formula  space group  case  theory  smallest-magnitude principal value of the ¹⁷O hyperfine tensor [MHz]  ¹⁷O principal hyperfine coupling constant (middle by magnitude) [MHz]  largest-magnitude principal value of the ¹⁷O hyperfine tensor [MHz]  core contribution to the ¹⁷O Fermi contact term [MHz]
monoclinic ZrO$_2$  P2$_1$/c, #14  Ti$_{\mathrm{Zr}}$ defect, charge -2, spin 1, about C1 symmetry, nucleus: O with 2 Zr at 1.98 to 2.06 Å and 1 Ti at 2.15 Å, 2.15 Å from the atom with the most spin  HSE  2.87  3.32  4.03  -0.17